Simulation summary

Crystal; Symmetry; Functional; Result
Ba3Al3N5; P-1; r2SCAN; energy of formation -1.17 eV/atom
natrochalcite-type NaCo2Mo2O10H3; -; r²SCAN+U; "hole mass (along b) 4.0 m_e; hole mass (along a) 4.5 m_e"
MgNiMn3O8; R-3m; r²SCAN+U; theoretical least direct gap 2.43 eV
Cu2Mn2O7; C2/c; r²SCAN+U; "nearest neighbours (Mn–O) 1.63 Å; nearest neighbours (Cu–O) 1.92 Å"